## BaYCuTe3 [Cmcm]
DD-RSH-CAM with spin-orbit coupling results
computed lowest direct band-to-band transition energy minus band gap in DD-RSH-CAM: 0.39 eV

## orthorhombic LaLuO3
DD-RSH-CAM with spin-orbit coupling results
computed lowest direct band-to-band transition energy minus band gap in DD-RSH-CAM: 0.00 eV

## Lu2(CN2)3 [R32]
DD-RSH-CAM with spin-orbit coupling results
computed lowest direct band-to-band transition energy minus band gap in DD-RSH-CAM: 0.08 eV

## Ba3Zr2O7 [I4/mmm]
DD-RSH-CAM with spin-orbit coupling results
computed lowest direct band-to-band transition energy minus band gap in DD-RSH-CAM: 0.22 eV

## GaAl3P4 [P-43m]
DD-RSH-CAM with spin-orbit coupling results
computed lowest direct band-to-band transition energy minus band gap in DD-RSH-CAM: 0.00 eV

## ZrOTe [P4/nmm]
DD-RSH-CAM with spin-orbit coupling results
computed lowest direct band-to-band transition energy minus band gap in DD-RSH-CAM: 0.14 eV

## Sr3Sc(BO3)3 [R-3]
DD-RSH-CAM with spin-orbit coupling results
computed lowest direct band-to-band transition energy minus band gap in DD-RSH-CAM: 0.07 eV

## delta-SrSiO3
DD-RSH-CAM with spin-orbit coupling results
computed lowest direct band-to-band transition energy minus band gap in DD-RSH-CAM: 0.00 eV

## CuAlSeS [I212121]
DD-RSH-CAM with spin-orbit coupling results
computed lowest direct band-to-band transition energy minus band gap in DD-RSH-CAM: 0.00 eV

## InGa2N3 [Cmc21]
DD-RSH-CAM with spin-orbit coupling results
computed lowest direct band-to-band transition energy minus band gap in DD-RSH-CAM: 0.00 eV

## GaAl2N3 [Cm]
DD-RSH-CAM with spin-orbit coupling results
computed lowest direct band-to-band transition energy minus band gap in DD-RSH-CAM: 0.00 eV

## GaAlN2 [P3m1]
DD-RSH-CAM with spin-orbit coupling results
computed lowest direct band-to-band transition energy minus band gap in DD-RSH-CAM: 0.00 eV

## Zn2GeS4 [I-4]
DD-RSH-CAM with spin-orbit coupling results
computed lowest direct band-to-band transition energy minus band gap in DD-RSH-CAM: 0.00 eV

## chalcopyrite LiInTe2 [I-42d]
DD-RSH-CAM with spin-orbit coupling results
computed lowest direct band-to-band transition energy minus band gap in DD-RSH-CAM: 0.00 eV

## MgHgCd2Se4 [I-42m]
DD-RSH-CAM with spin-orbit coupling results
computed lowest direct band-to-band transition energy minus band gap in DD-RSH-CAM: 0.00 eV

## Ba2P2Se6 [P21/c]
DD-RSH-CAM with spin-orbit coupling results
computed lowest direct band-to-band transition energy minus band gap in DD-RSH-CAM: 0.05 eV

## Ruddlesden–Popper NaLaTiO4
DD-RSH-CAM with spin-orbit coupling results
computed lowest direct band-to-band transition energy minus band gap in DD-RSH-CAM: 0.07 eV

## Cu3SbS3 [P212121]
DD-RSH-CAM with spin-orbit coupling results
computed lowest direct band-to-band transition energy minus band gap in DD-RSH-CAM: 0.21 eV

## sulvanite-type Cu3TaS4
DD-RSH-CAM with spin-orbit coupling results
computed lowest direct band-to-band transition energy minus band gap in DD-RSH-CAM: 0.57 eV

## Ba2InGaO5 [Imma]
DD-RSH-CAM with spin-orbit coupling results
computed lowest direct band-to-band transition energy minus band gap in DD-RSH-CAM: 0.00 eV

## defect chalcopyrite HgGa2Te4
DD-RSH-CAM with spin-orbit coupling results
computed lowest direct band-to-band transition energy minus band gap in DD-RSH-CAM: 0.00 eV

## B3 BeTe
DD-RSH-CAM with spin-orbit coupling results
computed lowest direct band-to-band transition energy minus band gap in DD-RSH-CAM: 1.76 eV

## Ag2HgSiSe4 [I-42m]
DD-RSH-CAM with spin-orbit coupling results
computed lowest direct band-to-band transition energy minus band gap in DD-RSH-CAM: 0.03 eV

## arsenopyrite-type IrN2
DD-RSH-CAM with spin-orbit coupling results
computed lowest direct band-to-band transition energy minus band gap in DD-RSH-CAM: 0.65 eV